Within ωB97M-V//ωB97X-D3(BJ), the reaction TiHF⁺(g) → TiF⁺(g) + H(g) (remark: not checked against measurements) is found to have a dissociation energy D_0 of 2.07 eV.
Within ωB97M-V//ωB97X-D3(BJ), the gas-phase dissociation CHF2CHF⁺ → C2HF3 + H⁺ (parent molecule: 1,2,2-trifluoroethyl radical) (remark: not checked against measurements) is found to have a dissociation energy D_0 of 6.10 eV.
the gas-phase dissociation PEt2⁺ → PEt⁺ + C2H5 was studied in ωB97M-V//ωB97X-D3(BJ) (remark: not checked against measurements), where its dissociation energy D_0 equals 3.53 eV.
the reaction TeO2Br⁺(g, rearranged) → TeO2⁺(g) + Br(g) was studied in ωB97M-V//ωB97X-D3(BJ) (remark: not checked against measurements), where its dissociation energy D_0 equals 2.05 eV.
the gas-phase dissociation TiCpBr2⁻ → TiCpBr⁻ + Br was studied in ωB97M-V//ωB97X-D3(BJ) (remark: not checked against measurements; a ground state's spin is unsure), where its dissociation energy D_0 equals 4.81 eV.
the dissociation of gaseous SeCl(NCO)⁻ into SeCl and NCO⁻ was studied in ωB97M-V//ωB97X-D3(BJ) (remark: not checked against measurements), where its dissociation energy D_0 equals 1.24 eV.
the gas-phase dissociation GaMe(NCO)⁻ → GaMe + NCO⁻ was studied in ωB97M-V//ωB97X-D3(BJ) (remark: not checked against measurements), where its dissociation energy D_0 equals 1.29 eV.
Within ωB97M-V//ωB97X-D3(BJ), the gas-phase dissociation SiBr(NMe2)⁻ → Si(NMe2)⁻ + Br (remark: not checked against measurements; a ground state's spin is unsure) is found to have a dissociation energy D_0 of 4.11 eV.
Within ωB97M-V//ωB97X-D3(BJ), the reaction CI3⁺(g) → CI2⁺(g) + I(g) (remark: not checked against measurements) is found to have a dissociation energy D_0 of 2.53 eV.
Within ωB97M-V//ωB97X-D3(BJ), the gas-phase dissociation 4-NCC6H4NH2⁺ → C7H5N2⁺ (SMILES N#Cc1ccc([NH])cc1) + H (parent molecule: 4-aminobenzonitrile) (remark: not checked against measurements) is found to have a dissociation energy D_0 of 4.40 eV.
the dissociation of MoHF⁻ into MoF and H⁻ in the gas phase was studied in ωB97M-V//ωB97X-D3(BJ) (remark: not checked against measurements), where its dissociation energy D_0 equals 3.05 eV.
the gas-phase dissociation N2H4⁺ → NH2⁺ + NH2 (parent molecule: hydrazine) was studied in ωB97M-V//ωB97X-D3(BJ) (remark: not checked against measurements), where its dissociation energy D_0 equals 6.03 eV.